DFT results

PBEsol run on orthorhombic MnFeP (Pnma) finished: minority-spin transport electron-phonon coupling constant = 0.49